PBE+D3(BJ) predicts that InBNSb (Cm, #8) has an average DOS within approximately ±0.2 eV of the Fermi level of 0.347 states/eV per atom and a Fermi velocity averaged over the Fermi surface of 6.559 10⁵ m/s.